{"formula": "Zr2TiN3", "sg": "P-3m1, No. 164", "case": "(10-12)-oriented surface", "xc": "r2SCAN", "fluorine adsorption energy calculated with the r²SCAN functional [eV]": -2.539}
{"formula": "Eu2InGe", "sg": "Pbcm", "xc": "r²SCAN+rVV10", "density [g cm⁻³]": 7.67, "decomposition energy (negative if stable) [meV/atom]": 30, "cohesive energy of the solid [eV per atom]": 3.58, "DOS at EF [per eV per atom]": 0.61}
{"formula": "RbCrV2O7", "sg": "P2/c, No. 13", "xc": "r²SCAN+rVV10", "mean atomic volume [Å^3/atom]": 12.2}
{"formula": "Ba5Sb3", "sg": "P63/mcm", "xc": "r2SCAN", "density [g cm⁻³]": 5.03, "decomposition energy (negative if stable) [meV/atom]": -33, "cohesive energy of the solid [eV per atom]": 3.48, "lab value": "density = 5.25 g/cm³ (Mn5Si3 type, X-ray diffraction)"}